{"formula": "MoReS4", "case": "sheet", "xc": "LDA", "density of states N(E) averaged over approximately EF ± 0.2 eV [states/eV per atom]": 0.553}
{"formula": "Pb3SnTi2O9", "sg": "No. 8", "xc": "LDA", "computed bandgap [eV]": 2.24}
{"formula": "ScInGa2O6", "sg": "No. 156", "xc": "PBE", "computed lowest direct bandgap [eV]": 2.021}
{"formula": "Ti3Se2O4", "sg": "No. 5", "case": "-1.5% biaxial strain in the (001) plane", "xc": "PBE", "maximum first-shell bond length around selenium [angstrom]": 2.418, "strain component in the direction normal to (001) [%]": 1.486}
{"formula": "NaLiS2", "sg": "No. 194", "case": "+0.8% uniaxial strain along [1-100]", "xc": "PBEsol", "orientationally averaged effective hole mass (harmonic average) [m0]": 0.691, "strain energy [meV per atom]": 0.138, "uniaxial stress (+ tensile, − compressive) [GPa]": 0.339}
{"formula": "Ti5FeSn2", "sg": "No. 38", "case": "at 15 GPa", "xc": "r2SCAN", "density of states N(E) averaged over approximately EF ± 0.2 eV [states/eV per atom]": 0.843, "spin polarisation of the electronic states near the Fermi level [%]": 16.25, "largest single-site spin moment (m_max) [μB]": 2.130}
{"formula": "CsRbTiBr3I3", "sg": "C2", "xc": "PET-OMAD-S (machine-learned potential)", "remark": "without LO-TO splitting", "ω_max(Γ) [1/cm]": 260}
{"formula": "CaCdSn2", "sg": "P4/mmm", "xc": "PBE", "remark": "without LO-TO splitting", "ω_max(Γ) [1/cm]": 188}
{"formula": "SiGe5N8", "sg": "No. 82", "case": "+0.75% biaxial strain in the (001) plane", "xc": "PBE", "remark": "doubtful", "orientationally averaged effective hole mass (harmonic average) [m0]": 1.475}
{"formula": "Sn2P", "sg": "No. 141", "xc": "r2SCAN", "computed bandgap [eV]": 0.00}
{"formula": "Sc4AlN5", "sg": "No. 166", "case": "-2.4% biaxial strain in the (0001) plane", "xc": "PET-OMAD-S (machine-learned potential)", "volume per atom [Å^3/atom]": 10.2}
{"formula": "Zr2Pd3AlCl2", "sg": "I-4m2", "case": "at 2 GPa", "xc": "r2SCAN+D3(BJ)-ATM", "computed bandgap [eV]": 0.00}